Calculated properties

SiO2(101) (α-cristobalite, 4.9 single silanols/nm²), reaction La-O-H* + InMe3 → La-O-InMe2* + CH4 (next cycle's ligand exchange; following O-H* + LaCp3 → O-La(C5H5)2* + CpH and then O-La(C5H5)2* + H2O → O-La(C5H5)(OH)* + CpH and then O-La(C5H5)(OH)* + H2O → O-La(OH)2* + CpH; the grafted La is bonded to two O and two OH of the surface), in-plane supercell area of 1.63 nm² | HSE06-D3(BJ)//r2SCAN+rVV10 (remark: not checked against measurements; the reference surface relaxed to a lower form; the starting fragment isn't quite the equation's) | E_ads before reaction (negative = bound): -1.15 eV | reaction energy after byproduct desorption, relative to the separated reactants: -1.76 eV | reaction energy from isolated reactants to adsorbed products (before desorption): -1.87 eV | desorption energy of the gaseous byproduct: 0.11 eV
Ge(100)-(2×1) with one SH and one H per dimer, all SH on the same side of the dimer row, reaction S-H* + WF6 → S-WF5* + HF (first ligand exchange), A = 1.28 nm² per surface cell | r2SCAN+rVV10 (remark: not checked against measurements) | reactant adsorption energy (negative if bound): -0.34 eV | net reaction energy including product desorption, from separated reactants to separated products: 0.28 eV | reaction energy from separated reactants to adsorbed products, before desorption: 0.06 eV | desorption energy E_des (gaseous product): 0.22 eV
(2×1)-reconstructed Si(100) carrying one H on every dimer atom, etch step (*Si)2SiI2 + I(g) → (*Si)SiI3 + *Si• (I• breaking the Si-Si back bond; once the site has reacted with 1 HI), surface area of 1.18 nm² per cell | rev-vdW-DF2//r2SCAN+rVV10 (remark: not checked against measurements; without the halogen atom's spin-orbit coupling) | reactant adsorption energy before reaction (negative means binding): -0.65 eV
ZnF2(110) with one added ZnF2 unit, ligand transfer F* + BCl3 → Cl* + BFCl2, which hands Cl to the added Zn atom (originally bonded to 5 F), 1.65 nm² cell | rev-vdW-DF2//r2SCAN+rVV10 (remark: not checked against measurements) | reactant adsorption energy before reaction (negative means binding): -1.34 eV | reaction energy from the separated reactants to the adsorbed products, before desorption: -1.36 eV | ΔEr between separated reactants and separated products, surface in its lowest-lying structure found: -0.99 eV
β-Si3N4(0001) with 6.0 NH2 and 6.0 NH per nm², reaction N-Zr(NEtMe)3* + N2H4 → N-Zr(NEtMe)2(NHNH2)* + HNEtMe (co-reactant's ligand exchange; following N-H* + Zr(NEtMe)4 → N-Zr(NEtMe)3* + HNEtMe; the grafted Zr is bonded to one NH and one NH2 of the surface), 1.50 nm² cell | rev-vdW-DF2//r2SCAN+rVV10 (remark: not checked against measurements; includes a rearrangement of the surface) | E_ads before reaction (negative = bound): -0.77 eV
GaN(10-10) with every surface Ga capped by one NH2 and every surface N by one H, reaction NH2* + MeOH → OMe* + NH3 (surface group's replacement), in-plane supercell area of 0.99 nm² | HSE06-D3(BJ)//r2SCAN+rVV10 (remark: not checked against measurements) | E_ads before reaction (negative = bound): -0.65 eV | reaction energy after byproduct desorption, relative to the separated reactants: -0.41 eV | reaction energy from isolated reactants to adsorbed products (before desorption): -0.64 eV | desorption energy of the gaseous byproduct: 0.23 eV
hydroxylated monoclinic HfO2(-111), with 2.3 terminal OH and 2.3 bridging OH per nm², reaction O-H* + SiI4 → O-SiI3* + HI (first ligand exchange), 1.31 nm² cell | rev-vdW-DF2//r2SCAN+rVV10 (remark: not checked against measurements; includes a rearrangement of the surface; the reference surface relaxed to a lower form; the surface rearranged as it relaxed) | E_ads before reaction (negative = bound): -1.11 eV
fluorinated α-Al2O3(0001) with 15.3 F/nm², ligand transfer F* + SiFCl3 → Cl* + SiF2Cl2, which hands Cl to a top Al atom (originally bonded to 3 O and 3 F), surface area of 1.37 nm² per cell | HSE06-D3(BJ)//r2SCAN+rVV10 (remark: not checked against measurements) | reactant adsorption energy before reaction (negative means binding): -0.39 eV | ΔEr between separated reactants and separated products, surface in its lowest-lying structure found: 0.49 eV
Si0.5Ge0.5(100) terminated by Si(OH)–Ge(H) dimers, on alternate sides of the row, etch step (*GeH)(*Si)2Si(OH) + HF(g) → (*GeH)(*Si)SiF(OH) + *SiH (HF breaking the Si-Si back bond), before the step the site Si has bonds of 1.66 (to O), 2.35 and 2.37 (to Si) and 2.47 Å (to Ge), 1.22 nm² slab cell | r2SCAN+rVV10 (remark: not checked against measurements; one random arrangement of the alloy) | reactant adsorption energy before reaction (negative means binding): -0.69 eV | energy of reaction, separated reactants to product: -1.05 eV